{"formula": "ordered PbS0.6Se0.4(100) surface", "sg": "C2/m, No. 12", "case": "slab thickness = 12.2 Å", "xc": "HSEsol+SOC", "calculated direct band gap [eV]": 1.171}
{"formula": "Zr6N2O", "sg": "Pnnm", "xc": "PBEsol", "remark": "without LO-TO splitting", "ω_max(Γ) [cm^-1]": 509}
{"formula": "SrMgPt2Zn(100) surface", "sg": "I-4m2, No. 119", "case": "slab thickness = 4.2 Å", "xc": "LDA", "remark": "doubtful: it includes the strain energy of another functional's geometry", "surface energy [J/m^2]": 1.31}
{"formula": "CaTl2Br4", "sg": "P-1, No. 2", "case": "neutral hydrogen interstitial defect (H_{i}), 35-atom cell, μi = μi(pure element)", "xc": "r2SCAN", "remark": "doubtful: it includes the strain energy of another functional's geometry", "formation enthalpy [eV]": 2.98}
{"formula": "LaTi2Ga4(100) surface", "sg": "I4/mmm, No. 139", "case": "slab thickness = 3.4 Å", "xc": "HISS", "calculated band gap [eV]": 0.00}
{"formula": "2H-CuAlO2", "sg": "P63/mmc", "case": "Zr substituting for Cu, 1 in 8", "xc": "PBEsol", "ΔE_sub [eV]": 0.26}
{"formula": "Rh7In3", "sg": "P-1, No. 2", "case": "neutral missing rhodium atom (V_{Rh}) (site 4 of 4), 30-atom host supercell, In-rich regime", "xc": "PBEsol", "formation enthalpy [eV]": 1.13}
{"formula": "Hf2Pt3S7Se3", "case": "neutral missing selenium atom (V_{Se}) (site 1 of 3) in a sheet, calculated in a cell of 30 atoms", "xc": "HISS+SOC", "remark": "doubtful", "IP [eV]": 6.05}
{"formula": "In2AlP3", "sg": "P21, No. 4", "case": "neutral missing phosphorus atom (V_{P}) (next to 3 Al and 1 In), 24-atom cell, μi = μi(pure element)", "xc": "r2SCAN", "remark": "doubtful: it includes the strain energy of another functional's geometry", "formation enthalpy [eV]": 3.91}
{"formula": "orthorhombic calcium metagermanate perovskite", "case": "substitutional chromium on the germanium site (Cr_{Ge}), site fraction 1/8", "xc": "r2SCAN", "net magnetic moment of the simulation cell (spin only) [Bohr magnetons]": 2, "maximum local spin moment [Bohr magnetons]": 1.770}
{"formula": "SnW2MoS8", "sg": "Pmm2", "case": "Sb substituting for W (site 1 of 2), 1 in 4", "xc": "LDA", "remark": "doubtful: it includes the strain energy of another functional's geometry", "ΔE_sub [eV]": 3.88}
{"formula": "Ca5Ir3O12", "sg": "P-62m, No. 189", "case": "substitutional boron on the oxygen site (B_{O}) (5-fold site), site fraction 1/24", "xc": "PBEsol", "ΔE_sub [eV]": 6.40}
{"formula": "ZrI2Cl", "sg": "Amm2", "xc": "r2SCAN+D3(BJ)", "E_f [eV/atom]": -1.62}
{"formula": "V6CoRh", "sg": "Pm-3, No. 200", "xc": "HSE06", "calculated band gap [eV]": 0.00}
{"formula": "YbAu3(100) surface", "sg": "Pmmn, No. 59", "case": "slab thickness = 7.4 Å", "xc": "BEEF-vdW", "remark": "doubtful", "electronic density of states near the Fermi level (within about 0.2 eV) [states/eV per atom]": 0.341}
{"formula": "Ag2Cr2TiSe6(10-10) surface", "sg": "P-31m, No. 162", "case": "slab thickness = 10.8 Å", "xc": "PET-OMat-S (machine-learned potential)", "surface energy [J/m^2]": 0.40}
{"formula": "Nb2In5", "case": "film with its surfaces parallel to the (100) planes, with a thickness of about 10 Å", "xc": "HSE06", "calculated band gap [eV]": 0.00}
{"formula": "Y2Pd4Sn", "sg": "R-3m, No. 166", "xc": "PET-OMat-S (machine-learned potential)", "second-order elastic constant C44 [GPa]": 27.24, "VRH Poisson's ratio": 0.374, "isotropic aggregate VP [km s⁻¹]": 3.854, "polycrystalline shear wave velocity [km s⁻¹]": 1.726, "Debye characteristic temperature from elastic data [K]": 212.3}
{"formula": "ordered Hg0.2Zn0.8Se0.2Te0.8", "sg": "R3m, No. 160", "case": "substitutional aluminum on the mercury site (Al_{Hg}), site fraction 1/4", "xc": "LDA", "calculated largest eigenvalue gap in the neighborhood of the Fermi level [eV]": 0.247, "calculated HOMO-LUMO gap [eV]": 0.000}
{"formula": "SrIr2Si2", "sg": "I4/mmm, No. 139", "case": "neutral silicon-on-iridium antisite (Si_{Ir}), calculated in a cell of 45 atoms", "xc": "PBEsol", "electronic density of states near the Fermi level (within about 0.4 eV) [states/eV per atom]": 0.343}
{"formula": "Mn2TiS4(010) surface", "sg": "C2/m, No. 12", "case": "slab thickness = 4.9 Å", "xc": "HSE06", "remark": "doubtful: the result may owe much to the strain of another method's geometry", "maximum local spin moment [Bohr magnetons]": 4.205}
{"formula": "Nb2Pd", "sg": "I4/mcm", "case": "(100) surface, 9.5 Å film", "xc": "MACE-MPA-0 (machine-learned potential)", "surface energy [J/m^2]": 1.96}
{"formula": "Ti5V3Cr16", "sg": "P-43m, No. 215", "xc": "MACE-MPA-0 (machine-learned potential)", "polycrystalline shear wave velocity [km s⁻¹]": 3.006, "Debye characteristic temperature from elastic data [K]": 426.1}
{"formula": "MgNbGa2", "sg": "P4/mmm", "case": "neutral Mg vacancy, 32-atom cell", "xc": "optPBE-vdW", "electronic density of states near the Fermi level (within about 0.4 eV) [states/eV per atom]": 0.513}